## TiSi2 (Fddd, #70), helium at an interstitial site, alternative low-energy interstitial position, He with 2 Ti and 1 Si neighbours, 1.34 Å from the nearest Si site of the perfect lattice
DFT-r2SCAN results
remark: not checked against measurements
ZPE-uncorrected site energy measured from the r2SCAN-preferred helium site (coordination of 1 Ti and 2 Si, host silicon displaced off the lattice sites): 0.04 eV